Simulation summary

When V2Ga3 (C2/m) is calculated with r2SCAN, the mean first-shell distance at the Ga site is 2.816 Å.
We ran r2SCAN on Ga4N3P (Pm) and found that its mean first-shell distance at the Ga site is 2.001 Å.